Q: What does r2SCAN+U+rVV10 give for Fe3O3(PO4)·3H2O (P1, #1)?
A: The shear modulus is 25 GPa and the Young's modulus is 65 GPa.

Q: What does r2SCAN meta-GGA give for NiAl3Ge3 (nickel aluminum germanide) (P3m1, #156)?
A: The V/N is 19.0 Å3/atom.

Q: What does r2SCAN meta-GGA give for SrScO (P2/m)?
A: The ρ_calc is 2.96 g/cc, the decomposition energy (negative if stable) is 135 meV atom⁻¹ and the atomization energy per atom is 4.90 eV atom⁻¹.

Task: estimate the r2SCAN meta-GGA result for the (100) surface of PbInTiS4 (lead indium titanium sulfide) (Pnma, #62).
Answer: surface energy σ 0.31 J/m2

Task: estimate the r2SCAN+rVV10 result for ZrSeF2 (I-4m2).
Answer: V/N 20.5 Å3/atom

In experiments on MnO2 (I4/m), the band gap is 1.3 eV (α).
Task: estimate the r2SCAN meta-GGA result for MnO2 (manganese oxide) (I4/m, #87).
Answer: theoretical bandgap 1.42 eV

Q: What does r2SCAN+rVV10 give for AgAuCF6 (P-1, #2)?
A: The formation energy from the elements is -1.55 eV atom⁻¹.

Q: What does r2SCAN meta-GGA give for Ca3Y2P4 (calcium yttrium phosphide) (C2/c, #15)?
A: The ρ_calc is 3.07 g/cc and the atomization energy per atom is 4.54 eV atom⁻¹.

Task: estimate the r2SCAN meta-GGA result for CaVSiO5 (P21/c).
Answer: maximum on-site magnetic moment 0.73 μ_B, saturation magnetization 0.00 T and energy change from FM to the most stable non-FM ordering -1 meV per magnetic atom

Task: estimate the r2SCAN+U result for Mn2O6Si (C2/m, #12).
Answer: formation energy from the elements -2.19 eV atom⁻¹

Task: estimate the r2SCAN meta-GGA result for NbF (niobium fluoride) (C2/m, #12).
Answer: V/N 17.0 Å3/atom

Q: What does HSE06 hybrid DFT give for CsBiSe2 (cesium bismuth selenide) (R-3m, #166)?
A: The theoretical smallest direct gap is 2.07 eV and the theoretical fundamental gap including spin–orbit effects is 1.13 eV.

In the lab, Ga (orthorhombic, Cmce) shows a density of 5.904 g/cm³ and a cohesive energy of 2.81 eV per atom.
Q: What does r2SCAN meta-GGA give for Ga (Cmcm, #63)?
A: The ρ_calc is 6.39 g/cc, the atomization energy per atom is 2.76 eV atom⁻¹ and the density of states at the Fermi energy is 0.307 per eV per atom.

Q: What does r2SCAN+U give for CuZnFe4O8 (copper zinc iron oxide) (F-43m, #216)?
A: The ρ_calc is 5.32 g/cc and the decomposition energy (negative if stable) is 53 meV atom⁻¹.

Q: What does r2SCAN meta-GGA give for TiReO4 (titanium rhenium oxide) (Cmmm, #65)?
A: The V/N is 10.7 Å3/atom.

Q: What does r2SCAN meta-GGA give for the Mg-Nb-W compound Mg2Nb3W5 (Cmcm, #63)?
A: The V/N is 17.8 Å3/atom.

Q: What does r2SCAN meta-GGA give for Au2RuMoO6 (P-1)?
A: The V/N is 12.9 Å3/atom.

Q: What does r2SCAN meta-GGA give for the (11-20) surface of Zr3O (zirconium oxide) (P63/mcm, #193)?
A: The surface energy σ is 1.81 J/m2.

Q: What does r2SCAN meta-GGA give for Pt3Ge5 (Pm)?
A: The ρ_calc is 11.08 g/cc, the decomposition energy (negative if stable) is 35 meV atom⁻¹, the atomization energy per atom is 4.90 eV atom⁻¹ and the density of states at the Fermi energy is 0.28 per eV per atom.

Task: estimate the r2SCAN meta-GGA result for La2YCuO5 (lanthanum yttrium copper oxide) (P-6m2, #187).
Answer: magnetic moment per atom 0.00 μ_B/atom

Q: What does r2SCAN meta-GGA give for Sr4CaSi2 (strontium calcium silicide) (C2/c, #15)?
A: The formation energy from the elements is -0.37 eV atom⁻¹.

Q: What does r2SCAN meta-GGA give for AgTiVO5 (silver titanium vanadium oxide) (P-1, #2)?
A: The V/N is 12.2 Å3/atom.

Task: estimate the r2SCAN meta-GGA result for Na2Li2AgCl5 (sodium lithium silver chloride) (Immm, #71).
Answer: shear modulus 17 GPa and Young's modulus 43 GPa

Q: What does r2SCAN meta-GGA give for CrNiC (chromium nickel carbide) (P21/m, #11)?
A: The maximum on-site magnetic moment is 1.09 μ_B, the saturation magnetization is 0.00 T, the absolute value of the spin polarization at EF is 0.00 % and the energy change from FM to the most stable non-FM ordering is -48 meV per magnetic atom.

Task: estimate the r2SCAN meta-GGA result for B2MoO6 (Cm, #8).
Answer: shear modulus 22 GPa and Young's modulus 58 GPa

Task: estimate the DFT (PBEsol) result for HfSb (P213).
Answer: ρ_calc 11.59 g/cc, decomposition energy (negative if stable) -111 meV atom⁻¹ and density of states at the Fermi energy 0.41 per eV per atom

Task: estimate the r2SCAN meta-GGA result for AsAuO3 (Pnna, #52).
Answer: ρ_calc 5.31 g/cc, decomposition energy (negative if stable) 128 meV atom⁻¹ and atomization energy per atom 3.72 eV atom⁻¹

Task: estimate the G0W0@r2SCAN (with r2SCAN's spin-orbit coupling added) result for OsSbTe (P21/c, #14).
Answer: theoretical direct QP gap (G₀W₀+SOC) 1.48 eV and theoretical minimum direct gap minus fundamental gap from G0W0 with spin-orbit coupling 0.22 eV

Task: estimate the r2SCAN meta-GGA result for N2SeTi2 (P63/mmc, #194).
Answer: ρ_calc 5.27 g/cc, decomposition energy (negative if stable) 73 meV atom⁻¹, atomization energy per atom 5.81 eV atom⁻¹ and density of states at the Fermi energy 0.08 per eV per atom

Q: What does r2SCAN meta-GGA give for Fe3Ir4Si (iron iridium silicide) (R-3m, #166)?
A: The V/N is 13.3 Å3/atom.

Task: estimate the diffusion Monte Carlo on cohesion (with LDA's fixed nodes) result for Sc4C3 (scandium carbide) (I-43d, #220).
Answer: DMC atomization energy per atom 5.98 eV atom⁻¹

Task: estimate the r2SCAN+DMFT at 600 K with a fixed double counting, paramagnetic result for Ti17MnO3 (titanium manganese oxide) (R3m, #160) (double counting: fixed, bands: r2scan, kelvin: 600).
Answer: Eg (DMFT, paramagnetic) 0.0 eV and DMFT instantaneous local magnetic moment 3.26 μ_B